{"formula": "Bi15Sc16WO48", "sg": "R3", "xc": "r2SCAN meta-GGA", "remark": "the magnetic order is undecided", "magnetic moment [Bohr magnetons per atom]": 0.04}
{"formula": "Hf3ZrN3", "sg": "I-43m", "xc": "r2SCAN meta-GGA", "remark": "the magnetic order is undecided", "magnetic moment [Bohr magnetons per atom]": 0.07}
{"formula": "Cu15Te8", "sg": "P3m1", "xc": "GGA-PBEsol", "magnetic moment [Bohr magnetons per atom]": 0.00}
{"formula": "LaInO", "sg": "P4/nmm", "xc": "HSE06 hybrid DFT", "magnetic moment [Bohr magnetons per atom]": 0.00}
{"formula": "Sr16CaZn7P16", "sg": "P1", "xc": "HSEsol", "magnetic moment [Bohr magnetons per atom]": 0.00}
{"formula": "SrPd2Al9", "sg": "I4_1/amd", "xc": "r2SCAN meta-GGA", "magnetic moment [Bohr magnetons per atom]": 0.00}
{"formula": "Mo4N3", "sg": "Imm2", "xc": "r2SCAN meta-GGA", "magnetic moment [Bohr magnetons per atom]": 0.00}
{"formula": "In3AlAs4", "sg": "I-42m", "xc": "r²SCAN+rVV10", "magnetic moment [Bohr magnetons per atom]": 0.00}
{"formula": "Lu2ZrO5", "sg": "P-1", "xc": "HSEsol", "magnetic moment [Bohr magnetons per atom]": 0.00}
{"formula": "Er4Sb3", "sg": "I-43d", "xc": "r²SCAN+rVV10", "remark": "4f moments left out", "magnetic moment [Bohr magnetons per atom]": 0.00}
{"formula": "ZnMn11O16", "sg": "C222", "xc": "r²SCAN+U", "remark": "the magnetic order is undecided", "magnetic moment [Bohr magnetons per atom]": 0.18}
{"formula": "Bi3GaS6", "sg": "Cmc2_1", "xc": "r²SCAN+rVV10", "magnetic moment [Bohr magnetons per atom]": 0.00}
{"formula": "CdBeTe2", "sg": "Pna2_1", "xc": "r²SCAN+rVV10", "magnetic moment [Bohr magnetons per atom]": 0.00}
{"formula": "Zn8GaSi7Sb16", "sg": "I-4", "xc": "HSEsol", "magnetic moment [Bohr magnetons per atom]": 0.00}
{"formula": "CrTe16Se7O56", "sg": "Cm", "xc": "HSE06+D3", "magnetic moment [Bohr magnetons per atom]": 0.00}
{"formula": "Y2MnFeO6", "sg": "P21/c", "xc": "r²SCAN+U", "magnetic moment [Bohr magnetons per atom]": 0.00}
{"formula": "Ca7ZnV8O16", "sg": "C2/m", "xc": "r2SCAN meta-GGA", "magnetic moment [Bohr magnetons per atom]": 0.00}
{"formula": "Cr3AlC2", "sg": "P6_3/mmc", "xc": "r2SCAN meta-GGA", "magnetic moment [Bohr magnetons per atom]": 0.39}
{"formula": "ZnNiSi2O6", "sg": "C2/c", "xc": "r²SCAN+U", "magnetic moment [Bohr magnetons per atom]": 0.00}
{"formula": "LaVO4", "sg": "P2_1/c", "xc": "r2SCAN meta-GGA", "magnetic moment [Bohr magnetons per atom]": 0.00}
{"formula": "Ir3Se8", "sg": "R-3", "xc": "r2SCAN meta-GGA", "magnetic moment [Bohr magnetons per atom]": 0.00}
{"formula": "MgTaN2", "sg": "R-3m", "xc": "r2SCAN meta-GGA", "magnetic moment [Bohr magnetons per atom]": 0.00}
{"formula": "Al2BiAs", "sg": "I-42d", "xc": "HSE06+D3", "magnetic moment [Bohr magnetons per atom]": 0.00}
{"formula": "La5Ni2Al3", "sg": "Cmcm", "xc": "r2SCAN meta-GGA", "magnetic moment [Bohr magnetons per atom]": 0.00}